a-Ga-Zn-O (cation ratio Ga:Zn = 2:1), H atom (neighbours Zn at 1.76 Å (which has 3 O), Ga at 1.80 Å (3 O); nearest O at 2.64 and 2.67 Å) at an O vacancy holding one H (charge 0; as H on metal; the missing O was bonded to 2 Ga and 1 Zn; nearest metals Ga at 1.8 Å, Zn at 2.0 Å, Ga at 2.4 Å, Ga at 2.6 Å and Zn at 3.2 Å) | LAK on r²SCAN geometries (remark: not checked against measurements; a learned potential made the glass; it may ionize in a larger cell; this form is never the stable one in HSE06) | ¹H isotropic hyperfine parameter a: 91 MHz | weakest principal hyperfine coupling to the hydrogen-1 nucleus: 85.0 MHz | principal hyperfine parameter A_ii of ¹H (second largest in magnitude): 86.0 MHz | largest-magnitude eigenvalue of the ¹H hyperfine matrix: 102 MHz
BH2 adsorbed on Ir(111) precovered with 1.9 hfac per nm², 1.61 nm² cell, hfac: hexafluoroacetylacetonate | RPBE//rev-vdW-DF2 (remark: the same calculation in rev-vdW-DF2 missed its lab check on clean surfaces; the clean surface's cell may differ in width) | change in adsorbate binding energy from the clean surface (positive = weakened, negative = strengthened): 0.22 eV
SrF₂ surface with (111) orientation, reaction Sr* + 2 F* + 2 CF3COOH(g) → Sr vacancy + Sr(CF3COO)2(g) + 2 HF(g) at a top Sr atom (originally bonded to 7 F), 1.29 nm² cell | r²SCAN+rVV10 (remark: this method missed its lab check on which materials etch) | overall reaction energy per removed atom: 5.68 eV
rhombohedral BaTiO3 (R3m), interstitial Ag | HSE06 hybrid DFT (remark: a lower state may be missing; this method missed its lab check on levels) | emission FWHM at 300 K for electron capture in charge state +2: 0.72 eV
CdTe (F-43m) at a substitutional N doping level of 4.5×10²⁰ cm⁻³ (Te-site dopant fraction x = 3.12%), periodic array of neutral dopants, at the undoped r2SCAN+rVV10 lattice, no spin-orbit coupling | TASK on r²SCAN geometries (remark: the same calculation in HSE06 missed its lab check) | calculated change in E_g on adding as many holes to the undoped host in jellium: 0.017 eV | optical band gap widening (undoped host, same hole concentration, jellium background): 0.257 eV | conductivity effective mass of the undoped host with an equal hole concentration in jellium: 0.622 m₀ | ħω_p (unscreened, undoped host with jellium background, equal hole density): 1.00 eV
a-In-Ga-O (cation ratio In:Ga = 1:5), Ga atom (bonded to 4 O; to 5 O without the defect; 3.94 Å from the defect) at an O vacancy holding one H (charge +1; as H on metal; the missing O was bonded to 1 In and 2 Ga; nearest metals Ga at 1.7 Å, In at 2.2 Å, Ga at 2.8 Å, Ga at 3.0 Å and Ga at 3.3 Å) | LAK on r²SCAN geometries (remark: such values missed their lab check; a learned potential made the glass; includes a lasting rearrangement of the glass) | ⁷¹Ga quadrupole coupling constant (C_Q): 19.8 MHz
amorphous InGaZnO_x (In/Ga/Zn molar ratio 1/2/1), O atom (bonded to 2 Ga and 1 Zn; 3.26 Å from the defect) at an O vacancy (charge +2; the missing O was bonded to 1 In and 2 Ga; nearest metals Ga at 2.0 Å, In at 2.4 Å, Ga at 3.0 Å, Ga at 3.1 Å and Ga at 3.2 Å) | r2SCAN meta-GGA (remark: such values missed their lab check; a learned potential made the glass) | electric quadrupole coupling constant C_Q of the O-17 nucleus: -4.74 MHz | quadrupolar asymmetry parameter η_Q: 0.79
clean, distorted cubic TaN(100) surface, surface Ta atom (bonded to H and 5 N; 0.5 Å below the adsorbate-free surface's top heavy atom) beside reacted HI (split into I (on Ta) and H (on Ta)), coverage 0.65 per nm² | RPBE ΔSCF on r²SCAN+rVV10 geometries (remark: its lab check passed, but had no case like this; the thin slab distorts; the surface is metastable, as it has a lower form; the slab is probably too thin, so it may be 0.4 eV off; other products may be lower) | binding energy offset of the tantalum 4f7/2 photoemission peak from the substrate's own peak: -0.26 eV
monoclinic ZrO2 (P21/c), C on O's site next to Ca on Zr's site, charge -1, spin 1/2, on the O site with 3 Zr at a mean 2.09 Å, about C1 symmetry, nucleus: C with 1 O at 1.44 Å and 2 Zr at 2.15 to 2.25 Å, part of the defect and with the most spin | DD-PBE0 on HSE06 geometries | A_iso(¹³C): 72.2 MHz | anisotropic ¹³C HFC A_aniso (A∥ = A_iso + 2A_aniso): 60.9 MHz | Voronoi atomic spin population ρ: 0.690 electrons
gas-phase dissociation Te(NH2)(NHtBu) → Te(NHtBu) + NH2 | r²SCAN-D4//ωB97X-D3(BJ) (remark: not checked against measurements) | D_0: 2.05 eV
Pt in place of one Al atom 5.7 Å below the Al-terminated NiAl(100) surface | BEEF-vdW on rescaled rev-vdW-DF2 geometries (remark: the same calculation in rev-vdW-DF2 missed its lab check on pure metals; the clean slab may be magnetic) | substitution energy of Pt for Al relative to bulk Pt and bulk Al: 0.74 eV
GaSb (F-43m), under a constant hydrostatic pressure of 4 GPa, in tension along [100], other stresses relaxed, stress and strain counted from the hydrostatic state | r2SCAN meta-GGA | tensile stress (true) at 15% extension: 11.2 GPa | tensile stress (true) at 17.5% extension: 12.8 GPa | tensile stress (true) at 20% extension: 14.1 GPa | tensile stress (true) at 22.5% extension: 15.0 GPa | tensile stress (true) at 25% extension: 15.6 GPa | tensile stress (true) at 26.5% extension: 15.8 GPa
vacant O site near the boundary between non-crystalline La₂O₃ and non-crystalline SiO₂, 4.9 Å into the amorphous La2O3 from interface 1, at a site bonded to 4 La | r2SCAN meta-GGA (remark: one site in one model; the glass itself may hold the carrier; includes a wider rearrangement of the stack; not converged with the cell's size; a lower structure may be missing; the same calculation in HSE06 missed its lab check) | ε(+2/+1) − E_VBM, a-La₂O₃: 2.97 eV
bixbyite indium sesquioxide (Ia-3), Ti dopant on an In site neighboring a Zn dopant on an In site, charge +1, spin 1/2, on the In site with 6 O at a mean 2.19 Å and the In site with 6 O at a mean 2.19 Å, about C1 symmetry, nucleus: Zn with 4 O at 1.98 to 2.13 Å, part of the defect, 2.68 Å from the atom with the most spin | r²SCAN on HSE06 geometries (remark: a lower, rearranged state exists) | zinc-67 nuclear quadrupole coupling constant (NQCC): -8.49 MHz | Voronoi atomic spin population ρ: 0.009 electrons
amorphous Ga-Zn oxide (Ga:Zn = 1:5), Ga atom (bonded to 4 O at 1.84 to 1.86 Å), defect-free, quenched sample 3 | r²SCAN with semicore states (remark: such values missed their lab check; a learned potential made the glass) | ⁷¹Ga quadrupole coupling constant (C_Q): 14.7 MHz
w-Al₀.₆₇Sc₀.₃₃N:(Zn,O) with Zn substituting 2.08% of cations and O substituting 2.08% of anions, stress-free, one quasi-random Al31Sc16ZnN47O cell, uniform polarization reversal through the layered hexagonal structure | HSE06 on r²SCAN+rVV10 geometries (remark: not checked against measurements) | polarisation switching barrier: 79.2 meV per formula unit
monoclinic HfO2 (P21/c), Al on Hf's site next to La on Hf's site, charge -1, spin 1/2, about C1 symmetry, nucleus: Al with 6 O at 1.85 to 2.22 Å, part of the defect, 1.87 Å from the atom with the most spin | r²SCAN on HSE06 geometries (remark: this charge is never the stable one; the isotropic part lacks core polarization) | a_iso(²⁷Al): -12.2 MHz | axial part b of the aluminum-27 hyperfine interaction (A∥ = A_iso + 2b): 0.77 MHz
Ca₂Pt₂Cd (Immm), (010) top surface, current in that plane and perpendicular to [100], single crystal with fully diffuse surfaces | r²SCAN + a Boltzmann size-effect model (remark: not checked against measurements; its bulk resistivity comes from a calculation that missed its lab check) | 295 K resistivity of a 5 nm-thick film: 33.8 micro-ohm cm | 295 K resistivity of a 10 nm-thick film: 23.9 micro-ohm cm | 295 K resistivity of a 20 nm-thick film: 18.6 micro-ohm cm
hexagonal lanthanum(III) oxide, vanadium dopant on a La site, net spin 1 μB at charge +3 and 0 μB at charge +2 | HSE06 hybrid DFT (remark: from an extrapolated curve; such values missed their lab check) | relaxation energy in charge state +3, from the equilibrium geometry of charge state +2: 1.01 eV | Huang–Rhys factor on the q = +3 potential energy surface, starting from the q = +2 structure: 37
a-In-Zn-O (cation ratio In:Zn = 1:1), Zn atom (bonded to 4 O at 1.95 to 2.10 Å), defect-free, quenched sample 7 | r²SCAN with semicore states (remark: such values missed their lab check; a learned potential made the glass) | ⁶⁷Zn NQCC (C_Q): -19.5 MHz
delafossite platinum cobalt oxide, (11-20) top surface, current in that plane and perpendicular to [1-100], single crystal with fully diffuse surfaces | r²SCAN + a Boltzmann size-effect model (remark: not checked against measurements; its bulk resistivity comes from a calculation that missed its lab check) | resistivity of a 5 nm wide square wire at 295 K: 147000 micro-ohm cm | resistivity of a 10 nm wide square wire at 295 K: 75300 micro-ohm cm | resistivity of a 20 nm wide square wire at 295 K: 39600 micro-ohm cm
β-Si₃N₄(0001) with NH₂ and NH coverages of 6.0 and 6.0 nm⁻², band of the N-H stretch of weakly hydrogen-bonded NH bonded to two Si (one mode per cell) at the reacting site after the step N-H* + SiHCl3 → N-SiHCl2* + HCl, 1.5 nm² cell | r²SCAN+rVV10 (remark: such values missed their lab check in r2SCAN+rVV10; the product may have lower forms) | band position (harmonic approximation): 3477 cm-1 | harmonic frequency ω of the deuterated analog (D for H): 2539 cm-1
W substitution for Al at the coincidence-lattice interface between Al₃Sc(111) and O-terminated α-quartz SiO₂(0001), one solute atom per 0.87 nm², matched at 3:4 surface cells, rotated by 30°, SiO2 strained by 1.7% and 1.7% | r2SCAN meta-GGA (remark: this method missed its lab check; an idealized interface, with no sites tried inside the SiO2; the partner has distorted; a lower structure may exist; the conductor would break within itself first; the fracture surfaces are metastable; the bare oxygen-rich face may have a lower form) | Rice-Wang strengthening energy per solute atom (positive = strengthening, negative = embrittling), solute remaining on the Al₃Sc surface: 0.24 eV | change in ideal work of separation per unit area on solute segregation, solute remaining on the Al₃Sc surface: 0.04 J/m2
Si(CH₃)₂(CH₂Cl)(OSiH₃) + HF → SiF(CH₃)₂(CH₂Cl) + SiH₃(OH) (in water), undissociated molecules at 1 mol/L in pure water, no explicit solvent | ωB97M-V/SMD//B3LYP-D4 (remark: checked against only a few measurements; the continuum hydrates HF too weakly) | Δ_rG(25 °C): -31.1 kJ/mol | electronic reaction energy ΔE: -23.9 kJ/mol
C on O's site with added H near the interface of amorphous Al2O3 on amorphous In3GaZn2O8, 0.3 Å into the amorphous Al2O3 from interface 1 | r2SCAN meta-GGA (remark: one site in one model; the passivant doesn't stay bonded at the defect; this method missed its lab check) | O–H bond length in charge state +7: 0.992 Å | oxygen–hydrogen harmonic stretching wavenumber, charge state +7: 3166 cm-1 | anharmonic O-H stretch wavenumber, charge state +7: 2826 cm-1 | harmonic O–deuterium stretch wavenumber, q = +7: 2305 cm-1 | anharmonic O–D stretching-mode wavenumber (q = +7): 2127 cm-1
SiClN(CH₃)₂ surface species on ScSi(010) with Sc and Si in the topmost layer (axis lengths c < a < b) | RPBE//rev-vdW-DF2 (remark: the same calculation in rev-vdW-DF2 missed its lab check; some starts fell apart, so it may be short-lived) | formation energy, gas references CH₄, NH₃, SiH₄, HCl and H₂: 1.07 eV
dissociation of adsorbed RuOF₄ into adsorbed RuF₄ and O on B-precovered Ru(0001) (23.6 B atoms per nm²), 1.02 nm² cell | optB88-vdW//rev-vdW-DF2 (remark: the same calculation in rev-vdW-DF2 missed its lab check on clean surfaces' barriers; the layer has a lower arrangement that the search missed; the surface itself rearranges; the layer rearranges into a higher form than its reference, and a lower one may exist; the search may have missed a lower arrangement of the layer; it binds differently on the clean surface; further bonds break past the saddle) | ΔE_TS relative to the clean surface (gas-phase reference for both): -0.03 eV
a-In-Ga-O (cation ratio In:Ga = 1:1), Ga atom (with a share of the trapped electrons; neighbours O at 1.86, 1.89 and 1.95 Å; nearest metal In at 2.95 Å; 1.62 Å from the defect) at an O vacancy (charge 0; the missing O was bonded to 2 In and 1 Ga; nearest metals Ga at 1.6 Å, In at 2.0 Å, In at 2.3 Å, In at 3.6 Å and In at 3.7 Å) | r2SCAN meta-GGA (remark: such values missed their lab check; a learned potential made the glass) | ⁷¹Ga quadrupole coupling constant (C_Q): -16.4 MHz | quadrupolar asymmetry parameter η_Q: 0.70
(101) surface of α-cristobalite SiO₂ with 4.9 Q³ silanols per nm², reaction O-H* + Ge(OMe)4 → O-Ge(OMe)3* + MeOH (first ligand exchange), 1.63 nm² cell | transition-state theory on rev-vdW-DF2//r²SCAN+rVV10 (remark: r2SCAN+rVV10 missed its lab check on barriers) | log10 surface reaction rate constant (s⁻¹, from the adsorbed state, 100 °C): 2.4 | log10 surface reaction rate constant (s⁻¹, from the adsorbed state, 200 °C): 4.4 | log10 surface reaction rate constant (s⁻¹, from the adsorbed state, 300 °C): 5.7 | log10 surface reaction rate constant (s⁻¹, from the adsorbed state, 400 °C): 6.6
AlHI adsorbed on Al/Cu-terminated η2-CuAl(001) (axes b < c < a) | rev-vdW-DF2 | Bader charge on the adsorbate (net): -0.67 e | work-function difference between the surface with and without the adsorbate, one adsorbate per 1.23 nm²: 0.15 eV | highest unscaled harmonic adsorbate frequency ω_max: 1328 cm-1
α-gallia (R-3c), Rh dopant on a Ga site | DD-RSH-CAM | Rh–O nearest-neighbour bond length for charge +4: 1.88 Å | off-centre displacement of the Rh atom at charge +4: 0.23 Å | Rh–O nearest-neighbour bond length for charge +3: 1.87 Å | off-centre displacement of the Rh atom at charge +3: 0.21 Å | Rh–O nearest-neighbour bond length for charge +2: 1.79 Å | off-centre displacement of the Rh atom at charge +2: 0.15 Å
gaseous Zr(NMe2)3, name: tris(dimethylamido)zirconium | binary-encounter-Bethe (BEB) theory on G0W0 levels//ωB97X-D3(BJ) (remark: not checked against measurements) | peak electron-impact TICS: 32.8 Å² | peak position of the electron-impact ionization cross section: 70 eV